Computed values

At the r²SCAN level, monoclinic sodium antimony disulfide shows a C46 of -0.4 GPa.
At the r²SCAN level, tetragonal BaZn3Ga4 intermetallic in P4/mmm, no. 123 shows an unscreened plasma frequency of 5.59 eV, a square root of the mean-square Fermi velocity of 8.14 ×10⁵ m/s, a ρ_0 × λ of 14.2 ×10⁻¹⁶ Ω m², a smallest intraband plasma frequency of 3.18 eV, a largest principal value of ω_p of 6.46 eV and a resistivity scaling figure of merit ρλ for the best axis of 10.8 ×10⁻¹⁶ Ω m².
According to r²SCAN, monoclinic Hf3Pt4Zn2 intermetallic in C2/m, no. 12 has an electron occupation of the 5d subshell per hafnium atom of 3.0, an occupied Hf 5d band center relative to the Fermi level of -3.28 eV, an electron occupation of the 5d subshell per platinum atom of 9.0, an occupied Pt 5d band center relative to the Fermi level of -4.00 eV, an electron occupation of the 3d subshell per zinc atom of 10 and an occupied Zn 3d band center relative to the Fermi level of -7.61 eV.
According to r²SCAN, CaSnS3 in Pnma has an electron effective mass along the b axis of 0.31 m_0, a m_e* along c of 0.84 m_0 and a m_e* along a of 1.5 m_0.
At the r2SCAN+rVV10 level, triclinic Nb(AsF6)F4 in P-1, no. 2 shows a distance between the nearest arsenic and fluorine atoms of 1.69 Å and a distance between the nearest niobium and fluorine atoms of 1.81 Å.
At the r²SCAN level, tetragonal FeNiPt4Ga2 intermetallic in P4/mmm, no. 123 shows a magnetization M of 0.33 μB per atom.
According to r²SCAN, orthorhombic hafnium niobium germanide (Hf2Nb3Ge4) in Pnma, no. 62 has an average partial charge on hafnium by Bader partitioning of 1.46 e, an average partial charge on niobium by Bader partitioning of 0.79 e and an average partial charge on germanium by Bader partitioning of -1.32 e.
At the r²SCAN level, orthorhombic lanthanum titanium nitride (La3TiN4) in Pmn2_1, no. 31 shows a Ti magnetic moment of 0.03 μ_B.
At the r²SCAN level, triclinic barium oxalate in P-1, no. 2 shows an E above hull of 77 meV atom⁻¹, an E_coh of 6.06 eV atom⁻¹ and a mass density of 3.73 g cm⁻³.
According to r²SCAN, TiNb4Al in P21/m has an unscreened plasma frequency of 3.57 eV, a square root of the mean-square Fermi velocity of 2.91 ×10⁵ m/s, a ρ_0 × λ of 12.2 ×10⁻¹⁶ Ω m², a smallest intraband plasma frequency of 3.40 eV, a largest principal value of ω_p of 3.78 eV and a resistivity scaling figure of merit ρλ for the best axis of 11.7 ×10⁻¹⁶ Ω m².
At the r2SCAN+rVV10 level, orthorhombic CaAg2GeSe4 in Pmn2_1, no. 31 shows an electric field gradient V_zz at Ge of 1.42 ×10²¹ V/m², an EFG asymmetry (Ge) of 0.86, a size of the Ge NMR quadrupolar coupling C_Q of 6.72 MHz and a frequency of the uppermost Ge NQR line of 1.05 MHz.
According to r²SCAN, orthorhombic lanthanum iron hafnium nitride (LaFeHf2N4) in Cmcm, no. 63 has an electronic density of states N(E_F) with SO coupling of 0.18 per eV per atom and an E_coh with spin-orbit coupling of 6.46 eV atom⁻¹.
According to r2SCAN+U, monoclinic rubidium lead uranium bromide (RbPb2UBr8) in P2/m, no. 10 has an enthalpy of formation of -1.44 eV atom⁻¹.
At the r2SCAN with spin–orbit coupling level, orthorhombic CsAuPo in Pmma, no. 51 shows an E_g (r2SCAN+SOC) of 0.99 eV.
According to r²SCAN, SrIr2Al3 in Cmcm (remark: metallic, and in good metals electrons carry most of the heat) has a bulk/shear modulus ratio of 2.13, a v_l of 4.73 km s⁻¹, a v_t of 2.54 km s⁻¹, an average acoustic velocity of 2.84 km s⁻¹, a Debye temperature of 317 K and a theoretical minimum κ_L of 0.77 W m⁻¹ K⁻¹.
According to r2SCAN+rVV10, tetragonal CsCl2F in P4/mmm, no. 123 has an energy offset between the first and second valence bands of 0.00 eV.